{"compound": "α-aluminum oxide", "system": "Ni at an interstitial site, charge +3, spin 1/2, about Ci symmetry, nucleus: Ni with 6 O at 1.85 to 1.98 Å and 2 Al at 2.27 to 2.28 Å, part of the defect and with the most spin", "method": "r2SCAN on HSE06 geometries", "remark": "transition-metal guests' couplings missed their lab check; the orbital term is left out, and may be large", "dipolar hyperfine parameter T for ⁶¹Ni (A_∥ = A_iso + 2T) [MHz]": -66.3}
{"compound": "baddeleyite (zirconium dioxide)", "system": "Ni substitutional on Zr, charge +2, spin 1, about C1 symmetry, nucleus: Ni with 6 O at 1.84 to 2.00 Å, part of the defect, 1.92 Å from the atom with the most spin", "method": "r2SCAN on HSE06 geometries", "remark": "transition-metal guests' couplings missed their lab check; a lower, rearranged state exists; the orbital term is left out, and may be large", "dipolar hyperfine parameter T for ⁶¹Ni (A_∥ = A_iso + 2T) [MHz]": 1.36}